[r2SCAN] hexagonal Sc6IrSb2 [P-62m]: magnetisation = 0.18 T, spin polarisation at Fermi level = 29 %
[r2SCAN+U] MnRh2O6 [P42/mnm]: magnetisation = 0.13 T, spin polarisation at Fermi level = 21 %
[r2SCAN] tetragonal VNi12Si3 [P4/mmm]: magnetisation = 0.006 T, spin polarisation at Fermi level = 20 %
[r2SCAN+rVV10] monoclinic Tl2CePuSe4 [P2/m]: magnetisation = 0.29 T